Calculated properties

Compound, Symmetry, Method, Result
Ba₂Fe₂O₅ (dibarium ferrite), "I4̄2m, no. 121", r2SCAN+rVV10, energy relative to competing phases 66 meV per atom
Li₃Al₂H₈(BH₄), "P1, no. 1", r²SCAN, energy relative to competing phases 34 meV per atom
SrGaSnH, P3m1, r²SCAN, energy relative to competing phases -13 meV per atom; cohesive energy 3.11 eV atom⁻¹
Y(BH4)Br2, I222, r2SCAN+rVV10, energy relative to competing phases 29 meV per atom
PtSi₂B₂P₄, "P1, no. 1", GGA-PBE, energy relative to competing phases 85 meV per atom
K2CO3, Pmmn, r²SCAN, energy relative to competing phases 25 meV per atom
Ni₃Bi₂S₂, "I2₁3, no. 199", r²SCAN, energy relative to competing phases -11 meV per atom; electronic DOS g(E_F) 0.24 per eV per atom
Be₃O₂F₂, "Cmc2₁, no. 36", r2SCAN+rVV10, energy relative to competing phases 32 meV per atom
Cs₂PdF₄, "P4₂/mnm, no. 136", r2SCAN+rVV10, energy relative to competing phases 16 meV per atom
SiH₃F₃·H₂O, "P2₁, no. 4", r2SCAN+D4, energy relative to competing phases 193 meV per atom
La2CuGaO6, C2/m, r²SCAN, energy relative to competing phases 37 meV per atom
Co3PtO6, R3, r²SCAN, energy relative to competing phases 125 meV per atom